DFT results

| crystal | system | method | remark | total energy relative to the wurtzite-structure film [meV per formula unit] |
|---|---|---|---|---|
| layered hexagonal (held flat) AlN with Mg on 8.33% of the cation sites and Zr on 8.33% of the cation sites | clamped to the wurtzite phase's (0001) plane at 0% biaxial strain, one quasi-random Al40Mg4Zr4N48 cell | DFT (LDA) | not checked against measurements | 290.7 |
| AlN with dual cation substitution by Mg (16.7%) and Zr (16.7%) in the layered-hexagonal (h-BN-type) phase, layers held planar | in-plane lattice fixed to that of wurtzite (0001) at +1% biaxial strain, one Al32Mg8Zr8N48 special quasirandom structure | r²SCAN+rVV10 | not checked against measurements | 194.0 |
| AlN with dual cation substitution by Zn (16.7%) and Zr (16.7%) in the layered-hexagonal (h-BN-type) phase, layers held planar | in-plane lattice fixed to that of wurtzite (0001) at +1% biaxial strain, one Al32Zn8Zr8N48 special quasirandom structure | HSE06 on r²SCAN+rVV10 geometries | not checked against measurements | 252.3 |
| layered hexagonal AlN, held flat, with Zr substituted on 6.25% of cation sites and 2.08% of cation sites left vacant for charge compensation | in-plane lattice fixed to that of wurtzite (0001) at -3% biaxial strain, one Al44Zr3N48 special quasirandom structure | r²SCAN+rVV10 | not checked against measurements | 551.0 |